{"formula": "rhombohedral HgCaI3", "sg": "R3c", "xc": "PBEsol", "average volume per atom [Å³/atom]": 38}
{"formula": "SnSiO4", "sg": "P21", "case": "-1.6% biaxial strain in the (100) plane", "xc": "PBE", "strain-induced change in total energy [meV per atom]": 1.409, "half-trace of the in-plane stress tensor (compression negative) [GPa]": -0.558}
{"formula": "tetragonal Mn2YBaO5", "sg": "P4/mmm", "case": "-2.4% [001] uniaxial strain", "xc": "PBEsol", "remark": "not the ground state", "mean transverse normal strain [%]": -0.045}
{"formula": "monoclinic NiPtGeSi", "sg": "Pm", "case": "+0.75% [010] uniaxial strain", "xc": "PBE", "average volume per atom [Å³/atom]": 14}